r²SCAN+SOC run on Ba4P2S (I41/amd), Sb_{P}, site fraction 1/8 (remark: doubtful: it includes the strain energy of another functional's geometry) finished: substitution energy E_sub = 0.26 eV